Co2Cu [P-3m1]
functional: GGA-PBEsol
density of states within about 0.2 eV of the Fermi level: 0.757 states/eV per atom
mean Fermi velocity: 3.682 10⁵ m/s
spin polarisation near the Fermi level: -55.82 %
largest spin moment on one atom: 1.570 μB

beta-AlCo
functional: optB88-vdW
density of states within about 0.2 eV of the Fermi level: 0.466 states/eV per atom
mean Fermi velocity: 3.077 10⁵ m/s
shear modulus (Hill average): 104.2 GPa
Young's modulus (Hill average): 261.2 GPa
elastic constant C11: 268.8 GPa
elastic constant C12: 130.2 GPa
observed: Young's modulus = 294 GPa (B2)

BiHf3 [P63/mmc]
functional: r²SCAN+SOC
density of states within about 0.2 eV of the Fermi level: 1.179 states/eV per atom

Co6MoTa [P4/mmm]
functional: RPBE
density of states within about 0.2 eV of the Fermi level: 0.848 states/eV per atom
spin polarisation near the Fermi level: 2.77 %
largest spin moment on one atom: 0.373 μB

BrSbSr [Fmmm]
functional: r²SCAN
density of states within about 0.2 eV of the Fermi level: 0.517 states/eV per atom

HfN2V [P-6m2], with the lattice vectors of HfTaN2
functional: GGA-PBE
density of states within about 0.2 eV of the Fermi level: 0.482 states/eV per atom
mean Fermi velocity: 2.882 10⁵ m/s

BCoPt [Fmmm]
functional: GGA-PBEsol
density of states within about 0.2 eV of the Fermi level: 0.973 states/eV per atom
spin polarisation near the Fermi level: -52.40 %
largest spin moment on one atom: 1.075 μB

ordered Ta0.25Nb0.75C [Cmmm], +2% isotropic strain within the (001) plane
functional: PBEsol+SOC
density of states within about 0.2 eV of the Fermi level: 0.369 states/eV per atom

CrN2Ti [Pmm2]
functional: GGA-PBEsol
density of states within about 0.2 eV of the Fermi level: 0.189 states/eV per atom
mean Fermi velocity: 2.466 10⁵ m/s

ZrTa2N3 [I4/mmm]
functional: MS2
density of states within about 0.2 eV of the Fermi level: 0.391 states/eV per atom

L12 AlPt3, +1.5% strain applied along the [110] axis
functional: RPBE
density of states within about 0.2 eV of the Fermi level: 0.674 states/eV per atom
mean Fermi velocity: 3.871 10⁵ m/s

Hf3Mo2N5 [Immm], with the lattice vectors of Hf3Ti2N5
functional: MS2
density of states within about 0.2 eV of the Fermi level: 0.429 states/eV per atom